When a surface Hf atom (bonded to 6 O, and to N of the adsorbate; 1.9 Å below the adsorbate-free surface's top heavy atom) beside intact adsorbed aniline on hydroxylated m-HfO₂(1̄11) with terminal and bridging OH coverages of 2.3 and 2.3 nm⁻² (surface coverage 0.76 nm⁻²) is calculated with r²SCAN ΔSCF on r²SCAN+rVV10 geometries (remark: its lab check passed, but had no case like this; less sure for a transition metal in a compound), the hafnium 4f7/2 core-electron binding energy shift (ΔCEBE) from the same level in the substrate is -0.29 eV, the initial-state Hf 4f7/2 chemical shift referenced to the substrate signal is -0.32 eV and the core-hole screening contribution to the Hf 4f7/2 BE shift relative to the substrate signal is 0.03 eV.
We ran PBEsol ΔSCF on r²SCAN+rVV10 geometries on a Hf atom (in C9H17HfN2O3; bonded to 2 N and 5 C, and to O of the surface) of the adsorbed product of the step O-Hf(C5H5)(NMe2)2* + O3 → O-Hf(C5H5)(NMe2)(NMeCH2-OOOH)* (earlier: HfCp(NMe2)3 binds at O-H and loses NMe2 as HNMe2) on OH-terminated α-cristobalite SiO₂(101) bearing 4.9 single Si–OH groups per square nanometer (surface coverage 0.61 nm⁻²) (remark: not checked against measurements; the product may have lower forms; less sure for a transition metal in a compound) and found that its binding-energy shift of the Hf 4f7/2 photoemission line relative to the Hf site bonded to 3 N and 5 C in the gas-phase HfCp(NMe2)3 precursor is 1.15 eV.